Calculated properties

- cubic Mn7Fe(211) surface (space group Fm-3m, cubic): r2SCAN surface formation energy 2.01 J/m2
- stannite Cu2BeSnS4(110) surface: r2SCAN (remark: may be polar) surface formation energy 0.55 J/m2
- Li2CdO2 (space group P-3m1), (10-12) surface: r2SCAN surface formation energy 0.86 J/m2
- PbLa2S4 (space group I-42d), (110) surface: r²SCAN+rVV10 surface formation energy 0.82 J/m2
- ScFe3Si2 (space group P6/mmm), (11-21) surface: r2SCAN surface formation energy 2.11 J/m2
- orthorhombic MgZn2Te3(110) surface (space group Cmc2_1, orthorhombic): r²SCAN+rVV10 surface formation energy 0.39 J/m2
- rhombohedral Tl6WO12(01-12) surface (space group R-3, rhombohedral): r2SCAN surface formation energy 0.69 J/m2
- SnIrTe (space group P21/c), (010) surface: r2SCAN surface formation energy 1.05 J/m2